DFT results

formula	symmetry	system	method	remark	result
ScInW2O8	P-3m1	-	MGGAC	doubtful	mean electron mass 1.30 m_e
L12 NiAu3	Pm-3m	-	EAM (force field)	-	volume 15.6 Å³/atom
trigonal ordered K0.5Li0.5BeP	P-3m1	-	DFT-PBEsol	-	elastic constant C33 45.04 GPa; elastic constant C44 26.89 GPa; Poisson's ratio (Hill average) 0.188; longitudinal speed of sound in a polycrystal 6.997 km/s; transverse speed of sound in a polycrystal 4.339 km/s; elastic Debye temperature 558.0 K
CdSiBi2	I-42d	-1% uniaxial strain along [100]	DFT-PBEsol	-	volume 32.9 Å³/atom
trigonal Sc2CH2	P-3m1	(0001) biaxial strain, ε_∥ = +1%, ε_⊥ = 0	DFT-PBEsol	without LO-TO splitting	top optical phonon 1126 cm-1
PbSnSSe	R3m	+0.8% biaxial strain in the (0001) plane	DFT-r2SCAN	-	lattice constant a 4.270 Å; lattice constant c 41.27 Å; density 6.680 g/cm³; mean distance to the nearest neighbour 2.982 Å; shortest distance from Se to its first shell of neighbours 3.004 Å; longest distance from Se to its first shell of neighbours 3.067 Å
tetragonal Sc2MnFeAu8	I4/mmm	-	DFT (LDA)	-	density of states within about 0.4 eV of the Fermi level 0.571 states/eV per atom; spin polarisation near the Fermi level -32.33 %; largest spin moment on one atom 3.872 μB
tetragonal Na2LiTaS4	P-42m	-	PET-OMat-S+D3(BJ) (machine-learned potential)	-	elastic constant C44 0.96 GPa; Poisson's ratio (Hill average) 0.351; longitudinal speed of sound in a polycrystal 2.621 km/s; transverse speed of sound in a polycrystal 1.256 km/s; elastic Debye temperature 129.8 K